Formula, Symmetry, Method, Bulk modulus [GPa]
In5AlP6, Pmm2, PBEsol, 70